Computed values

Formula; Space group; Functional; Result
LaNi4Al; Cmmm, No. 65; r2SCAN meta-GGA; "elastic constant C44 42.9 GPa; elastic constant C55 88.8 GPa; elastic constant C66 43.5 GPa"
Rh(SO4)F; P-1, No. 2; r2SCAN meta-GGA; "elastic constant C45 -13.8 GPa; elastic constant C46 11.3 GPa; elastic constant C56 -13.4 GPa"
Ba2AgAu4Si3; P-4m2, No. 115; r2SCAN meta-GGA; "elastic constant C11 116 GPa; elastic constant C12 59.2 GPa; elastic constant C13 73.1 GPa; elastic constant C33 118 GPa; elastic constant C44 29.8 GPa; elastic constant C66 21.3 GPa"
VWCr3; Cmcm, No. 63; r2SCAN meta-GGA; "elastic constant C44 88.1 GPa; elastic constant C55 149 GPa; elastic constant C66 87.7 GPa"
Heusler Ni2MnSn; Fm-3m, No. 225; r2SCAN meta-GGA; "elastic constant C11 174 GPa; elastic constant C12 143 GPa; elastic constant C44 93.1 GPa"
CsRb3Cd2Pb2; Pm; r2SCAN meta-GGA; "elastic constant C11 18.8 GPa; elastic constant C12 6.5 GPa; elastic constant C13 10.9 GPa; elastic constant C22 18.1 GPa; elastic constant C23 9.9 GPa; elastic constant C33 17.1 GPa"
Mg2ZnTe3; Cc; r2SCAN+rVV10; "elastic constant C11 67.9 GPa; elastic constant C12 32.2 GPa; elastic constant C13 27.3 GPa; elastic constant C22 68.0 GPa; elastic constant C23 28.2 GPa; elastic constant C33 71.5 GPa"
LaFeBC; P4/nmm, No. 129; r2SCAN meta-GGA; "elastic constant C11 203 GPa; elastic constant C12 117 GPa; elastic constant C13 60.4 GPa; elastic constant C33 187 GPa; elastic constant C44 52.3 GPa; elastic constant C66 99.7 GPa"
Sc4AlC2Bi; P-6m2, No. 187; r2SCAN meta-GGA; "elastic constant C11 193 GPa; elastic constant C12 63.3 GPa; elastic constant C13 40.4 GPa; elastic constant C33 183 GPa; elastic constant C44 50.7 GPa"
YbPdSb; Pnma, No. 62; r2SCAN meta-GGA; "elastic constant C44 40.7 GPa; elastic constant C55 35.0 GPa; elastic constant C66 30.7 GPa"
Ag2Br2Cl; C2/m, No. 12; r2SCAN+rVV10; "elastic constant C44 10.7 GPa; elastic constant C55 11.3 GPa; elastic constant C66 6.8 GPa; elastic constant C15 3.6 GPa; elastic constant C25 3.2 GPa; elastic constant C35 11.5 GPa"
NaClO4·H2O; C2/c; r2SCAN meta-GGA; elastic constant C46 1.1 GPa
CaYPd8B2; P6/mmm, No. 191; r2SCAN meta-GGA; "elastic constant C11 231 GPa; elastic constant C12 113 GPa; elastic constant C13 88.6 GPa; elastic constant C33 278 GPa; elastic constant C44 40.0 GPa"
LaInBi2; P4/mmm; r2SCAN+rVV10; "elastic constant C11 69.5 GPa; elastic constant C12 46.8 GPa; elastic constant C13 47.5 GPa; elastic constant C33 76.5 GPa; elastic constant C44 29.2 GPa; elastic constant C66 11.2 GPa"
Y6PtI10; P-1, No. 2; r2SCAN+rVV10; "elastic constant C24 -0.8 GPa; elastic constant C25 -1.4 GPa; elastic constant C26 -5.4 GPa; elastic constant C34 -6.2 GPa; elastic constant C35 -3.7 GPa; elastic constant C36 0.5 GPa"
BaTe3O8; C2/c, No. 15; r2SCAN meta-GGA; elastic constant C46 2.3 GPa